{"compound": "Sr2As2O7", "space_group": "C2/m", "method": "DFT-r2SCAN", "distance between the nearest arsenic and oxygen atoms [Å]": 1.67, "distance between the nearest strontium and oxygen atoms [Å]": 2.48}
{"compound": "orthorhombic Pt2CuGe", "space_group": "Fmmm", "method": "DFT-r2SCAN", "distance between the nearest copper and germanium atoms [Å]": 2.52, "distance between the nearest platinum and germanium atoms [Å]": 2.54}
{"compound": "rhombohedral Co2Ti3P6TeO24", "space_group": "R3", "method": "r2SCAN+U", "distance between the nearest phosphorus and oxygen atoms [Å]": 1.51, "distance between the nearest titanium and oxygen atoms [Å]": 1.90, "distance between the nearest cobalt and oxygen atoms [Å]": 2.08, "distance between the nearest tellurium and oxygen atoms [Å]": 2.11}
{"compound": "Li6Nd(BO3)3", "space_group": "P21/c", "method": "DFT-r2SCAN", "distance between the nearest boron and oxygen atoms [Å]": 1.35, "distance between the nearest lithium and oxygen atoms [Å]": 1.87, "distance between the nearest neodymium and oxygen atoms [Å]": 2.38}